Q: What does GGA-PBEsol give for monoclinic In<sub>3</sub>GaAl<sub>2</sub>Sb<sub>6</sub> (Cm)?
A: The minimum first-shell coordination distance d<sub>min</sub> of In is 2.780 angstrom and the maximum first-shell bond length around indium is 2.821 angstrom.